Computed values

Compound & Space group & Case & Theory & Remark & Formation energy [eV] \\
\hline
palladium ditelluride & Pa-3 & neutral antisite palladium on the tellurium sublattice, 24-atom host supercell, Te-rich regime & PBEsol & doubtful & 2.48 \\
rhombohedral lithium niobate & R3c & neutral lithium interstitial, 40-atom supercell, referenced to the pure elements & LDA & doubtful: it includes the strain energy of another functional's geometry & -1.08 \\
β-Si3N4 & P63/m & neutral N vacancy (site 2 of 2), 28-atom cell, N-rich & PBE & doubtful & 5.56 \\
beta-H2CdO2 & - & neutral hydrogen vacancy defect, 30-atom supercell, referenced to the pure elements & PBE+D3 & doubtful: it includes the strain energy of another functional's geometry & 2.92 \\
lithium calcium silicate & I-42m & neutral antisite calcium on the lithium sublattice, 32-atom supercell, referenced to the pure elements & SevenNet-l3i5+D3(BJ) (machine-learned potential) & - & 2.17 \\
SiGe & Cm & neutral germanium vacancy defect (site 1 of 5), 30-atom host supercell, Ge-rich regime & r²SCAN & doubtful: it includes the strain energy of another functional's geometry & 3.65 \\
MoNbB4 & Pmmm & neutral antisite niobium on the molybdenum sublattice, 24-atom supercell, referenced to the pure elements & PET-OMat-S (machine-learned potential) & - & -1.10 \\
MoGeSi & Pmn2_1 & neutral germanium vacancy defect (10-fold site), 24-atom supercell, referenced to the pure elements & r²SCAN & doubtful: it includes the strain energy of another functional's geometry & 3.42 \\
Li3PS2Se2 & P-421m & neutral Li-on-Se antisite, 32-atom cell, from the pure elements & r²SCAN & doubtful: it includes the strain energy of another functional's geometry & 1.12 \\
wurtzite lithium bromide & - & neutral lithium vacancy defect, 36-atom host supercell, Li-rich regime & optB88-vdW & doubtful: it includes the strain energy of another functional's geometry & 4.53 \\
AlGaInSb3 & P3m1 & neutral aluminum vacancy defect, 24-atom supercell, referenced to the pure elements & r²SCAN & doubtful: it includes the strain energy of another functional's geometry & 2.37 \\
Na3Cl2I & P-3m1 & neutral interstitial hydrogen, +2.4% biaxial strain in the (0001) plane of the ordered structure, 24-atom supercell, referenced to the pure elements & PET-OMat-S (machine-learned potential) & - & 2.19 \\